Simulation summary

Q: What does DFT-r2SCAN give for the IrFe2 (110) surface (space group C2/m) (5.3 Å thick film)?
A: The electron work function is 4.44 eV.